Computed values

At the vdW-DF-C09 level, wurtzite carborundum (starting from the wurtzite structure) shows an energy per atom referenced to the R3m structure of 5.51 meV per atom.